Crystal; Space group; Theory; Remark; Mixing energy relative to Ba2ZrTiO6 and Ca2ZrTiO6 in the Fm-3m structure [meV per atom]
BaCaO6TiZr; F-43m; SevenNet-0 (machine-learned potential); doubtful: the cell and its end members may not have kept one structure; 10.69